Simulation summary

r²SCAN+rVV10 and r²SCAN predicts that ZnBeTe₂ (Pmn2₁, no. 31) (remark: signs depend on the cell's orientation) has a piezoelectric stress coefficient (e15) of 0.04 C/m², a piezoelectric stress coefficient (e24) of 0.01 C/m², a piezoelectric stress coefficient (e31) of 0.04 C/m², a piezoelectric stress coefficient (e32) of 0.05 C/m² and a piezoelectric stress coefficient (e33) of -0.18 C/m².
r²SCAN with spin–orbit coupling gives negative charge carriers (e⁻) in BaH₂SiP₄O₁₄ (P-1, no. 2) a highest power factor over relaxation time (300 K) of 3.0 ×10¹⁰ W/(m K² s), a highest power factor over relaxation time (600 K) of 8.3 ×10¹⁰ W/(m K² s) and a highest power factor over relaxation time (900 K) of 14 ×10¹⁰ W/(m K² s).